Computed values

Task: estimate the r2SCAN result for Sr4Pt2Au (R-3m).
Answer: principal component of the electric field gradient at the platinum site -2.71 ×10²¹ V/m², Pt-site field-gradient asymmetry parameter 0.00, principal component of the electric field gradient at the gold site -2.19 ×10²¹ V/m², Au-site field-gradient asymmetry parameter 0.00, magnitude of CQ(Au) 28.9 MHz and position of the highest-frequency peak in the gold NQR spectrum 14.5 MHz

Task: estimate the HSE06 result for substitutional oxygen on the phosphorus site in monoclinic cadmium tetraphosphide (P2₁/c) (4e (0.26, 0.21, 0.75)).
Answer: trap level Et − Ev (+1/−1) 0.34 eV and trap depth Ec − Et (+1/−1) 0.69 eV